First-principles data

Calculations on Ga₄NAsPSb [C2, no. 5] with DFT (PBEsol) yield a ΔH_mix relative to Ga₄NAs₂Sb (I4̄2m) and Ga₄NP₂Sb (I4̄2m) of 0.165 meV atom⁻¹.